Calculated properties

According to DFT (r2SCAN), the alumina–crystalline Ir3Al interface, interfacial oxygen 2 nm⁻² (remark: a learned potential made the glass) has a work function of the metal surface exposed by separating the interface of 5.282 eV and an unrelaxed W_sep of 2.284 J/m^2.
According to r2SCAN with HSE06 band edges, yttrium arsenide on top of aluminum phosphide (001) (remark: this method failed a lab check: a barrier's change between two contacts on one III–V crystal; this method failed a lab check: a barrier's change between two nitrides or other such compounds on Si or Ge) has an electron Schottky barrier of 0.33 eV and a hole Schottky barrier of 1.93 eV.
At the r2SCAN+rVV10 level, C2/c CaAl4O7(100) on P-4m2 InGaP2(001) [zincblende (100)] shows an interfacial work of separation of 0.83 J/m^2, a shortest interatomic distance across the interface of 2.11 angstrom and an interface dipole of -1.15 eV.
At the r2SCAN+rVV10 level, LaPd3(100) [Pm-3m] on barium triselenide (100) [P-421m] shows a shortest interatomic distance across the interface of 2.43 angstrom and an interface dipole of -2.51 eV.
At the r2SCAN+rVV10 with HSE06 band edges level, molybdenum disilicide (001) [I4/mmm] on lanthanum oxyorthosilicate (010) [P21/c] (remark: this method failed a lab check: a barrier's change between two metals on one substrate) shows an electron Schottky barrier of 2.10 eV and a hole Schottky barrier of 4.14 eV.
According to r2SCAN+rVV10, titanium aluminide (110) [P4/mmm] on NaErS2(10-14) [R-3m] has a shortest interatomic distance across the interface of 2.50 angstrom and an interface dipole of 0.92 eV.
At the r2SCAN+rVV10 level, zirconium silicon sulfide (001) [P4/nmm] on lead sulfide (110) [Fm-3m] shows a shortest interatomic distance across the interface of 3.17 angstrom and an interface dipole of 0.31 eV.
According to r2SCAN+rVV10, InGaN2(010) [Pmc21] [wurtzite (10-10)] on RbTmO2(10-14) [R-3m] has an interfacial work of separation of 0.99 J/m^2, a shortest interatomic distance across the interface of 1.96 angstrom and an interface dipole of 3.12 eV.
At the r2SCAN with HSE06 band edges level, Yb on BAs(001) (remark: this method failed a lab check: a barrier's change between two contacts on one III–V crystal; this method failed a lab check: a barrier's change between two nitrides or other such compounds on Si or Ge) shows an electron Schottky barrier of 1.25 eV and a hole Schottky barrier of 0.51 eV.
According to r2SCAN+rVV10 with HSE06 band edges, P63/mmc Ti(0001) on P-6m2 InSe(0001) (remark: this method failed a lab check: a barrier's change between two metals on one substrate) has an electron Schottky barrier of 0.64 eV and a hole Schottky barrier of 0.46 eV.
At the r2SCAN+rVV10 with HSE06 band edges level, zinc rhodium oxide (100) [Fd-3m] on tin selenide (010) [Cmcm] shows a valence band offset E_v(film) − E_v(substrate) of -1.51 eV and a conduction band offset E_c(film) − E_c(substrate) of 0.94 eV.
According to HSE06 with r2SCAN's spin-orbit shift, monolayer hafnium nitride chloride stacked on monolayer tellurium dioxide has a computed E_g(bottom layer) of 3.665 eV and a computed E_g(top layer) of 3.373 eV.
At the r2SCAN with HSE06 band edges level, the zirconia–Ru3Ir interface (remark: a learned potential made the glass; doubtful) shows a hole Schottky barrier of 3.316 eV.
At the r2SCAN+rVV10 level, P-3m1 CaZn2As2(0001) on R-3c Al2O3(0001) shows an interfacial work of separation of 1.06 J/m^2, a shortest interatomic distance across the interface of 2.05 angstrom and an interface dipole of 0.29 eV.
At the r2SCAN+rVV10 level, silver oxide (100) [Pn-3m] on KLaTe2(10-14) [R-3m] shows an interfacial work of separation of 1.64 J/m^2, a shortest interatomic distance across the interface of 2.20 angstrom and an interface dipole of -0.16 eV.
At the dielectric-dependent PBE0 level, the gallium nitride/Ta0.6Si0.4O2.3 interface (remark: a learned potential made the glass) shows a computed forbidden gap width of the dielectric of 6.379 eV.
According to r2SCAN+rVV10, Fe(110) on Si2N2O(110) (sinoite structure) (remark: this method failed its lab check) has an interfacial work of separation of 2.31 J/m^2, a work of adhesion (capped at twice the metal surface energy) of 2.31 J/m^2 and a contact angle θ of 101 °.
At the r2SCAN+rVV10 with HSE06 band edges level, single-layer platinum ditelluride/cobalt disilicide (111) (remark: this method failed a lab check: a barrier's change between two contacts, against spectra) shows an electron Schottky barrier of 0.867 eV and a hole Schottky barrier of -0.215 eV.
At the r2SCAN+rVV10 level, single-layer tin selenide/osmium(10-10) (remark: the sheet didn't stay whole) shows an unrelaxed work of adhesion of 3.302 J/m^2, an out-of-plane spacing between the 2D layer and the electrode of 1.986 angstrom, a WF of the contact of 5.178 eV and a change in vacuum level upon adsorption of the 2D material of -0.837 eV.
At the r2SCAN+rVV10 level, P63/mmc Ti2AlC(0001) on I4/mcm SrS2(100) shows a shortest interatomic distance across the interface of 2.27 angstrom and an interface dipole of 0.27 eV.
At the hybrid DFT (HSE06) level, Al substituting for Si at the NiSi(010)/Si(001) interface (sheet concentration of 1.69×10¹⁴ atoms/cm²) (remark: an idealized interface; the same calculation in r2SCAN failed its lab check) shows a substitutional impurity energy in the bulk of the silicon, referenced to the principal interfacial site of 1.78 eV, a ΔE (substituting for Si in Si atomic layer 3, relative to the main interface site) of 1.30 eV, an E_rel (Si site, NiSi atomic layer 2, main interface site = 0) of 0.05 eV, a solute energy measured from the principal interface site (substitutional for Si, third NiSi atomic plane) of 0.00 eV and a substitutional impurity energy on the silicon site in the bulk region of NiSi, referenced to the principal interface site of 0.20 eV.
According to DFT (r2SCAN), Sc5Si3 on top of gallium phosphide (110) has a specific interfacial energy of -0.63 J/m^2.
According to hybrid DFT (HSE06), F-43m GaAs(100) on F-43m ZnSe(100), fit 2 has a valence band offset E_v(film) − E_v(substrate) of 0.58 eV. In experiments on the interface of GaAs with ZnSe, the valence band offset is 0.96 eV (in size).
According to r2SCAN+rVV10, zirconium monosilicide (111) [Cmcm] on CuAl(11-2) [C2/m] has an interfacial work of separation of 2.60 J/m^2, a shortest interatomic distance across the interface of 2.32 angstrom and a work function of the film minus that of the substrate of -0.25 eV.